We ran r2SCAN molecular dynamics on one impact of a neutral 50 eV Ar atom on Cl-exchanged β-Si3N4(0001) (6.0 NH2 and 6.0 NH per nm², 6.0 NH2→Cl exchanges per nm²) (incidence normal to the surface, impact site 0.1 Å from the uppermost Si atom, passing 1.00 Å from Cl sitting 1.7 Å above the top and 0.10 Å from Si sitting 0.1 Å below the top, target at 0 K) (remark: one trajectory, not a mean) and found that its max. Ar depth relative to the highest host atom (positive below, negative above) is -0.63 Å, its distance of closest approach between the projectile and any Cl atom is 1.59 Å, its distance of closest approach between the projectile and any H atom is 1.87 Å, its distance of closest approach between the projectile and any N atom is 1.92 Å, its distance of closest approach between the projectile and any Si atom is 1.89 Å and its maximum Si recoil energy in the slab is 1.42 eV.
We ran r2SCAN molecular dynamics on one impact of a neutral 25 eV Ar atom on bare monoclinic HfO2(-111) slab (off-normal angle 30°, line of incidence missing O at 1.0 Å below the top by 1.97 Å and Hf at 1.5 Å below the top by 0.48 Å, substrate at 0 K) (remark: one trajectory, not a mean) and found that its max. Ar depth relative to the highest host atom (positive below, negative above) is -0.08 Å, its distance of closest approach between the projectile and any Hf atom is 1.62 Å, its distance of closest approach between the projectile and any O atom is 2.10 Å, its maximum O recoil energy in the slab is 0.96 eV and its maximum Hf recoil energy in the slab is 7.94 eV.